DFT results

PBEsol+DMFT predicts that B replacing N (next to 2 Hf, 2 Ti and 2 V) in monoclinic Hf$_{2}$Ti$_{3}$VN$_{6}$ (space group Pm) (1/12 substitution) has a largest lasting moment of a d shell in the paramagnet of 0.938 μB and a largest instantaneous moment of a d shell of 1.992 μB.